Computed values

When an O atom (of a hydroxyl; neighbours Ga at 1.87 Å (which has 4 O), Zn at 2.09 Å (4 O), Zn at 2.09 Å (4 O); H at 1.000 Å; 1.0 Å from the defect) at interstitial H (charge +1; as a hydroxyl; nearest metals Ga at 2.5 Å, Zn at 2.5 Å, Zn at 2.5 Å, Zn at 2.6 Å and Ga at 3.0 Å) in amorphous InGaZnO4 is calculated with HSE06 on r2SCAN geometries (remark: such values missed their lab check; a learned potential made the glass), the nuclear quadrupole coupling constant C_Q of ¹⁷O is -5.02 MHz and the EFG tensor asymmetry is 0.30.